According to PBE+D3(BJ), Sn2GeSe6 in C2/m has a cell volume per atom of 25 Å³ per atom.